Simulation summary

Q: What does DFT (PBEsol) give for the TiWRh2(1 1 0) surface [P4/mmm] (3.9 Å film)?
A: The mean distance to the closest neighbouring atom is 2.516 angstrom, the slab thickness between the outermost nuclei is 2.374 angstrom and the shortest interatomic distance is 2.488 angstrom.

Task: estimate the r2SCAN meta-GGA result for the (001) surface of Fe2CoPt [Cmcm] (8.1 Å film).
Answer: density of states within about 0.2 eV of the Fermi energy 0.622 states/eV per atom, spin polarization near the Fermi level -60.80 % and maximum atom-resolved spin moment 3.232 μ_B

Q: What does B3LYP give for the neutral V(Cs) defect in Cs2MnNiI6 [P-3m1] (30-atom cell)?
A: The calculated gap between the highest occupied and lowest unoccupied levels is 0.705 eV, the total magnetization of the cell is 8 μ_B and the maximum atom-resolved spin moment is 4.370 μ_B.

Q: What does PBE+D4 give for bismuth(III) bromide [C2/m]?
A: The calculated smallest valence-to-conduction band gap at the same k-point is 2.684 eV.